First-principles data

With r2SCAN meta-GGA, we obtain for the Y-Ni-Sn compound Y2Ni2Sn (#71) a ρ_calc of 6.93 g/cm3, an energy above the convex hull of competing phases of 19 meV atom⁻¹, a cohesion energy of 4.75 eV/atom and a DOS at the Fermi level of 0.67 per eV per atom.